Computed values

* monoclinic C$_{12}$H$_6$Br$_2$Cu$_2$FeN$_8$ (C2/c, No. 15), (100) facet, outermost layer Cu, subsurface C, from the bulk band edges: r2SCAN+rVV10 EA 3.90 eV